First-principles data

Q: What does r²SCAN give for a Zn atom (neighbours O at 2.01, 2.02, 2.04, 2.10 and 2.21 Å; nearest metal Zn at 2.89 Å; 2.58 Å from the defect) at interstitial H (charge 0; as H on metal; nearest metals Zn at 1.7 Å, Zn at 2.2 Å, Zn at 2.6 Å, In at 2.6 Å and Zn at 2.6 Å) in non-crystalline In-Zn oxide of metal composition In:Zn = 1:5 (remark: a learned potential made the glass; the isotropic part lacks core polarization; this form is never the stable one in HSE06)?
A: The isotropic ⁶⁷Zn hyperfine coupling is -6.5 MHz, the principal ⁶⁷Zn hyperfine value (smallest in size) is -6.2 MHz, the principal ⁶⁷Zn hyperfine value (middle in size) is -6.5 MHz and the principal ⁶⁷Zn hyperfine value (largest in size) is -6.7 MHz.

Task: estimate the r²SCAN result for the B_Mg–H_i complex in MgO (Fm-3m) (charge +2, Cs symmetry, local vibrational mode: the 6th highest of 7).
Answer: share of the mode's kinetic energy (on the defect's B) 0.57, share of the mode's kinetic energy (on an O 1.40 Å from the defect's B, the highest in share of 3 such) 0.07, share of the mode's kinetic energy (on an O 1.40 Å from the defect's B, the 2nd highest in share of 3 such) 0.07, share of the mode's kinetic energy (on an O 1.40 Å from the defect's B, the 3rd highest in share of 3 such) 0.07 and angle of the motion from a ⟨111⟩ direction (for the defect's B) 1 degrees

Task: estimate the RPBE//rev-vdW-DF2 result for the reaction SiCl(CH3)3* → Si(CH3)3* + Cl* on Mo(110).
Answer: energy of the transition state relative to the gas-phase reactant 0.81 eV

Q: What does PBEsol at r2SCAN's lattice give for C_O in monoclinic HfO2 (q = +4, 3-coordinate O site, point group C1)?
A: The mean distance from C to 2 O neighbours (for the defect's C) is 1.318 Å.